Simulation summary

Cd1 Mg1 O6 W2 (Pmn21), under biaxial strain of -3.6% in the (010) plane | GGA-PBEsol | unit-cell edge length a: 6.945 Å | cell length b: 5.661 Å | lattice constant c: 5.332 Å | crystal density: 9.512 g/cm³ | average nearest-neighbor distance: 1.993 Å | shortest Mg–neighbor distance in the first coordination shell: 1.908 Å
Mo2AlC MAX phase | LDA | density of states within about 0.2 eV of the Fermi energy: 0.510 states/eV per atom